| Crystal | Symmetry | Functional | Remark | Formation energy per atom [eV/atom] |
|---|---|---|---|---|
| K3AuC4N4 | R3c | AM05 | - | -0.15 |
| InGa5Sb5As | P3m1 | PBEsol | - | -0.11 |
| Al₂Ga₂N₃As | P3m1, no. 156 | HSE06 | doubtful: it includes the strain energy of another functional's geometry | -0.54 |
| B₄NAs₂Bi | I-4, no. 82 | PBEsol | - | 0.31 |